First-principles data

| compound | space group | functional | remark | result |
|---|---|---|---|---|
| IrNiHf₄ | I422 | DFT (r2SCAN) | the magnetic order is undecided | net moment 0.1 μB/atom |
| (0001) Mg₂LaP₂ surface | P3̄m1 | DFT (r2SCAN) | - | work function 2.2 eV |
| BaBi2Nb2O9 | I4/mmm | a calculation of effective masses (r2SCAN on HSE06's structure, without spin-orbit coupling) | - | density-of-states mass of the electrons 1.14 mₑ; density-of-states mass of the holes 4.69 mₑ; mean hole mass 2.61 mₑ; electrons' least distance to the next band, among the states near their edge 0.04 eV; electron mass in the lightest direction 0.31 mₑ; distance from the electrons' edge to the other spin's 0.00 eV |
| Ca2VO3 | Immm | DFT (r2SCAN) | - | energy of formation -2.8 eV/atom |
| BaTe₃ | P4̄2₁m | r2SCANh | - | energy of formation -1.1 eV/atom |
| BiSbSe3 | Pnma | HSE06+D3 | - | calculated least direct gap 1.27 eV; density 7.25 g/cm³; energy above competing phases -2 meV/atom |
| Sn₂Hf₅ | Ibam | r2SCAN+rVV10 | - | volume 22 Å³/atom |
| In₂Zn₃Te₆ | R3 | hybrid DFT (HSE06) | - | lattice thermal conductivity in its best direction at 300 K by the Boltzmann equation in HSE06 3.15 W/(m K) |